{"formula": "matlockite-type BiOI", "xc": "Meep, on r2SCAN+rVV10 with the gap of HSE06", "wire-grid polarisation extinction ratio for 248 nm light [dB]": 46.5, "WGP transmittance at 248 nm [%]": 31}
{"formula": "KGaTe2", "sg": "I4/mcm", "xc": "Meep, on r2SCAN+rVV10 with the gap of HSE06", "wire-grid polarisation extinction ratio for 248 nm light [dB]": 38.9, "WGP transmittance at 248 nm [%]": 41}
{"formula": "Al4Li4Na12GeTe12", "sg": "I23, cubic", "xc": "Meep, on r2SCAN with the gap of HSE06", "wire-grid polarisation extinction ratio for 248 nm light [dB]": 49.0, "WGP transmittance at 248 nm [%]": 42}
{"formula": "V3MgO6", "sg": "P1, triclinic", "xc": "Meep, on r2SCAN+U with the gap of HSE06", "wire-grid polarisation extinction ratio for 248 nm light [dB]": 6.2, "WGP transmittance at 248 nm [%]": 78}
{"formula": "W2VB6", "sg": "R-3m, rhombohedral", "xc": "Meep, on r2SCAN+rVV10", "wire-grid polarisation extinction ratio for 248 nm light [dB]": 41.2, "WGP transmittance at 248 nm [%]": 42}
{"formula": "Hf4AsN4Br2", "sg": "P63/mmc, hexagonal", "xc": "Meep, on r2SCAN+D4", "wire-grid polarisation extinction ratio for 248 nm light [dB]": 45.0, "WGP transmittance at 248 nm [%]": 41}
{"formula": "AlCo3Cu4O8", "sg": "R-3m, rhombohedral", "xc": "Meep, on r2SCAN+U with the gap of HSE06", "wire-grid polarisation extinction ratio for 248 nm light [dB]": 50.1, "WGP transmittance at 248 nm [%]": 41}
{"formula": "chalcopyrite LiGaTe2", "sg": "I-42d", "case": "gap: G0W0, wavelength: 248, period: 100, width: 30, height: 150", "xc": "Meep, on r2SCAN+rVV10 with the gap of G0W0@r2SCAN", "wire-grid polarisation extinction ratio for 248 nm light [dB]": 44.6, "WGP transmittance at 248 nm [%]": 38}
{"formula": "Ga2Sr8O", "sg": "C2/m, monoclinic", "xc": "Meep, on r2SCAN+rVV10", "wire-grid polarisation extinction ratio for 248 nm light [dB]": 9.4, "WGP transmittance at 248 nm [%]": 37}
{"formula": "Pt2P2S3", "sg": "C2/c, monoclinic", "xc": "Meep, on r2SCAN with the gap of HSE06", "wire-grid polarisation extinction ratio for 248 nm light [dB]": 41.4, "WGP transmittance at 248 nm [%]": 41}
{"formula": "W3B2C", "sg": "Cmcm, orthorhombic", "xc": "Meep, on r2SCAN+D4", "wire-grid polarisation extinction ratio for 248 nm light [dB]": 35.6, "WGP transmittance at 248 nm [%]": 46}
{"formula": "Al12Mn", "sg": "Im-3, cubic", "xc": "Meep, on r2SCAN", "wire-grid polarisation extinction ratio for 248 nm light [dB]": 23.4, "WGP transmittance at 248 nm [%]": 67}
{"formula": "La6Ni6P17", "sg": "I-43m", "xc": "Meep, on r2SCAN", "wire-grid polarisation extinction ratio for 248 nm light [dB]": 35.2, "WGP transmittance at 248 nm [%]": 44}
{"formula": "Al3Te5", "sg": "P21, monoclinic", "case": "gap: own, wavelength: 248, period: 100, width: 30, height: 150", "xc": "Meep, on r2SCAN", "wire-grid polarisation extinction ratio for 248 nm light [dB]": 35.9, "WGP transmittance at 248 nm [%]": 44}
{"formula": "PdNi2O4", "sg": "Cmmm, orthorhombic", "xc": "Meep, on r2SCAN+U with the gap of HSE06", "wire-grid polarisation extinction ratio for 248 nm light [dB]": 41.4, "WGP transmittance at 248 nm [%]": 36}
{"formula": "half-Heusler CoHfSb", "case": "gap: HSE06, wavelength: 248, period: 100, width: 30, height: 150", "xc": "Meep, on r2SCAN with the gap of HSE06", "wire-grid polarisation extinction ratio for 248 nm light [dB]": 36.1, "WGP transmittance at 248 nm [%]": 45}
{"formula": "La6Ni6P16S", "sg": "R3m", "xc": "Meep, on r2SCAN", "wire-grid polarisation extinction ratio for 248 nm light [dB]": 34.5, "WGP transmittance at 248 nm [%]": 44}
{"formula": "PdSe", "sg": "P42/m, tetragonal", "xc": "Meep, on r2SCAN", "wire-grid polarisation extinction ratio for 248 nm light [dB]": 25.1, "WGP transmittance at 248 nm [%]": 44}
{"formula": "Hg2BeTe3", "sg": "Cc", "xc": "Meep, on r2SCAN with the gap of HSE06", "wire-grid polarisation extinction ratio for 248 nm light [dB]": 36.3, "WGP transmittance at 248 nm [%]": 44}
{"formula": "OsRu2Re3B9", "sg": "R3m, rhombohedral", "xc": "Meep, on r2SCAN", "wire-grid polarisation extinction ratio for 248 nm light [dB]": 39.1, "WGP transmittance at 248 nm [%]": 42}
{"formula": "FeCrW2N4", "sg": "P21/m", "case": "gap: HSE06, wavelength: 248, period: 100, width: 30, height: 150", "xc": "Meep, on r2SCAN", "wire-grid polarisation extinction ratio for 248 nm light [dB]": 47.8, "WGP transmittance at 248 nm [%]": 40}
{"formula": "Lu3Pb2Li3Te8", "sg": "R-3m, rhombohedral", "xc": "Meep, on r2SCAN+rVV10", "wire-grid polarisation extinction ratio for 248 nm light [dB]": 25.1, "WGP transmittance at 248 nm [%]": 45}
{"formula": "Mg2GeSe4", "sg": "Pnma, orthorhombic", "xc": "Meep, on r2SCAN with the gap of HSE06", "wire-grid polarisation extinction ratio for 248 nm light [dB]": 22.9, "WGP transmittance at 248 nm [%]": 46}
{"formula": "NbTiO4", "sg": "C2/m, monoclinic", "xc": "Meep, on r2SCAN+U with the gap of HSE06", "wire-grid polarisation extinction ratio for 248 nm light [dB]": 44.6, "WGP transmittance at 248 nm [%]": 39}